[DFT-HSE06] Al8SbAs7 (F-43m), Ba on Al's site, an ordered alloy, on the 16e site with 4 As neighbours at a mean 2.48 Å: shortest Ba–As bond length, q = 0 = 2.95 Å, Ba displacement from the ideal lattice site, charge state 0 = 0.84 Å, shortest Ba–As bond length, q = -1 = 2.99 Å, Ba displacement from the ideal lattice site, charge state -1 = 0.46 Å